## RuAgF6 (space group P-31c)
SevenNet-0 (machine-learned potential) results
G_Hill: 6.33 GPa
Young's modulus (Voigt–Reuss–Hill average): 15.72 GPa
single-crystal elastic constant C11: 16.33 GPa
single-crystal elastic constant C12: 5.08 GPa
single-crystal elastic constant C13: 7.39 GPa
single-crystal elastic constant C33: 20.47 GPa

## Zn3Hg2S4Se (space group I-4m2)
revTPSS results
electron band mass: 0.08 m₀

## Co2NiCu (space group P2_1/m), under uniaxial strain of -1.5% in the [100] direction
DFT-PBEsol results
lattice constant a: 4.226 Å
lattice parameter b: 2.475 Å
length of lattice vector c: 8.205 Å
volumetric mass density: 9.450 g/cm3
mean nearest-neighbour (NN) spacing: 2.422 Å
minimum first-shell distance around Co: 2.409 Å

## Y2CuAgSe4 (space group Pm)
DFT-PBEsol results
calculated lowest direct bandgap: 1.302 eV

## carbon disulfide (space group Pnma)
DD-PBE0+SOC results
calculated VBM–CBM gap: 4.91 eV

## TaP2 (space group P6/mmm)
PET-MAD-S 1.6 (machine-learned potential) results
remark: doubtful: it relaxed to a cell whose proportions differ from the given one's by over 8%
volume: 14.8 Å³ per atom

## In2AlN2Sb (space group P-3m1)
DFT-HSE06 results
formation enthalpy: -0.04 eV atom⁻¹

## PdPtAuZn (space group I4/mmm)
vdW-DF2 results
D(E) averaged from about 0.2 eV below to about 0.2 eV above E_F: 0.321 states/eV per atom

## AuCuIn2Pb4 (space group P3m1)
PET-MAD-S 1.6 (machine-learned potential) results
G_Hill: 13.58 GPa
Young's modulus (Voigt–Reuss–Hill average): 37.36 GPa
single-crystal elastic constant C11: 64.28 GPa
single-crystal elastic constant C12: 40.34 GPa
single-crystal elastic constant C13: 42.48 GPa
single-crystal elastic constant C33: 72.82 GPa

## TiSe2, sheet
DFT (LDA) results
workfunction: 5.50 eV

## Ir6Al5Si (space group Cmmm)
DFT-PBEsol results
formation enthalpy: -0.82 eV atom⁻¹

## LaIr2Zn2 (space group I4/mmm)
MACE-MPA-0 (machine-learned potential) results
B_0: 102 GPa